Computed values

At the PBEsol level, Ta diffusion along the coincidence interface of Rh(111) with O-terminated α-quartz SiO2(0001) (matched at 13:4 surface cells, rotated by 13.9°, SiO2 strained by -1.5% and -1.5%) (remark: the same calculation in r2SCAN missed its lab check; an idealized interface) shows an energy of substitutional Ta above the most favourable Ta configuration there of 0.00 eV and an E(Ta_Rh + V_Rh pair) − E(most stable Ta state there) of 0.99 eV.

At the PBEsol level, tantalum diffusion along the coincidence-site-lattice interface between rhodium (111) and titanium-terminated TiN(111) (commensurate 16:13 interface supercell, rotated 13.9°, TiN strained -0.4%/-0.4%) (remark: the same calculation in r2SCAN missed its lab check; an idealized interface) shows an energy of substitutional Ta above the most favourable Ta configuration there of 0.00 eV.